{"formula": "Y3Ru2Ni", "sg": "P4/mmm", "xc": "r2SCAN", "lattice constant a [Å]": 3.408, "lattice constant c [Å]": 10.03, "density [g/cm³]": 7.524, "mean distance to the nearest neighbour [Å]": 2.914, "shortest distance between two atoms [Å]": 2.895}
{"formula": "Ga8TeSe7", "sg": "P1", "case": "P substituting for Se (site 3 of 7), 1 in 14", "xc": "r2SCAN+D3(BJ)", "lattice constant a [Å]": 3.810, "lattice constant b [Å]": 6.590, "lattice constant c [Å]": 16.23, "mean distance from the doped site to its 3 nearest neighbours [Å]": 2.326, "change in volume per atom [%]": -2.220}
{"formula": "Nb2FeRh9", "sg": "P4/mmm", "case": "Pt substituting for Fe, 1 in 4", "xc": "PBEsol", "lattice constant a [Å]": 3.823, "lattice constant c [Å]": 11.45, "mean distance from the doped site to its 12 nearest neighbours [Å]": 2.702, "change in volume per atom [%]": 0.475}
{"formula": "Au2Sb", "sg": "P63/mmc", "xc": "r2SCAN", "lattice constant a [Å]": 4.128, "lattice constant c [Å]": 8.918}
{"formula": "Mg4Au3Ga", "sg": "P4/mmm", "case": "Sn substituting for Ga, 1 in 4", "xc": "r2SCAN", "lattice constant a [Å]": 3.245, "lattice constant c [Å]": 13.81, "mean distance from the doped site to its 14 nearest neighbours [Å]": 3.188, "change in volume per atom [%]": 1.990}
{"formula": "BaGa4Al3", "sg": "P4/mmm", "case": "Zn substituting for Al (8-fold site), 16.7% Zn", "xc": "r2SCAN", "lattice constant a [Å]": 4.663, "lattice constant c [Å]": 7.826, "mean distance from the doped site to its 8 nearest neighbours [Å]": 2.641, "change in volume per atom [%]": -1.401}
{"formula": "Ga3AlP2Sb2", "sg": "Cmm2", "xc": "r2SCAN", "lattice constant a [Å]": 8.186, "lattice constant b [Å]": 8.191, "lattice constant c [Å]": 5.822}
{"formula": "Hf2B3", "sg": "Cmcm", "xc": "r2SCAN", "lattice constant a [Å]": 3.481, "lattice constant b [Å]": 20.10, "lattice constant c [Å]": 3.167}
{"formula": "Hf5TiN6", "sg": "R32", "case": "Pb substituting for Hf (site 1 of 2), 1/20 substitution", "xc": "r2SCAN", "lattice constant a [Å]": 5.424, "lattice constant c [Å]": 16.26, "mean distance from the doped site to its 6 nearest neighbours [Å]": 2.452, "change in volume per atom [%]": 1.866}
{"formula": "BaAgTeF", "sg": "P4/nmm", "xc": "r2SCAN", "lattice constant a [Å]": 4.546, "lattice constant c [Å]": 9.707}
{"formula": "BeCdSe2", "sg": "Pmn2_1", "case": "B substituting for Be, 1/8 substitution", "xc": "r2SCAN", "lattice constant a [Å]": 3.879, "lattice constant b [Å]": 8.217, "lattice constant c [Å]": 5.567, "mean distance from the doped site to its 4 nearest neighbours [Å]": 2.125, "change in volume per atom [%]": -0.439}
{"formula": "L12 ZrAl3", "sg": "Pm-3m", "case": "Ta substituting for Zr, 1/8 substitution", "xc": "r2SCAN", "lattice constant a [Å]": 4.070, "mean distance from the doped site to its 12 nearest neighbours [Å]": 2.850, "change in volume per atom [%]": -1.109}